{"compound": "rhombohedral Pd3PtAs8", "space_group": "R-3", "method": "GGA-PBEsol", "volumetric mass density [g/cm³]": 8.625, "average nearest-neighbour interatomic distance [Å]": 2.455, "unit-cell parameter a [Å]": 8.463, "lattice parameter c [Å]": 10.37, "Pt–neighbour distance averaged over the 6 closest atoms [Å]": 2.498, "Pd–neighbour distance averaged over the 6 closest atoms [Å]": 2.496}
{"compound": "tetragonal FeCo4Ga3", "space_group": "P4/mmm", "method": "MACE-MPA-0 (machine-learned potential)", "elastic stiffness constant C44 [GPa]": 118.0, "ν_H": 0.290, "longitudinal sound velocity v_l (polycrystalline) [km/s]": 5.857, "shear sound speed (polycrystalline) [km/s]": 3.184, "elastic-constant Debye temperature T_D [K]": 463.0}
{"compound": "monoclinic Sn5GeAs6", "space_group": "Cm", "method": "rVV10", "average volume per atom [Å^3/atom]": 28.6}
{"compound": "monoclinic CsVS2", "space_group": "C2/c", "method": "vdW-DF-cx", "electronic DOS in a window of about ±0.2 eV centered on the Fermi energy [states/eV per atom]": 0.635, "spin polarisation near the Fermi level [%]": -56.87, "largest single-site spin moment (m_max) [μ_B]": 0.443}